Simulation summary

Compound; Space group; Functional; Result
Pd12Au3Ge; P4/mmm; r²SCAN; volume per atom 15 Å3/atom
AgNb3O8; Cm; HSE06; "computed E_g (direct) 3.47 eV; computed E_gap with SO coupling 3.14 eV"
Rb4SiS4; P4_2/nmc; r2SCAN+rVV10; "closest Si–S contact distance 2.14 Å; closest Rb–S contact distance 3.31 Å"
CaIr4Ga6; I-42m; r²SCAN; "V_zz(Ca) 3.97 ×10²¹ V/m²; η of the EFG at Ca 0.00; size of the Ca NMR quadrupolar coupling C_Q 3.92 MHz; highest pure quadrupole resonance frequency of calcium 0.840 MHz"